tetragonal hafnium oxide; DFT (PBE); enthalpy of formation -3.41 eV atom⁻¹ [observed: HfO2 (phase not stated): formation enthalpy = -273.6 kcal/mol, or -3.955 eV/atom (298.15 K, combustion calorimetry)]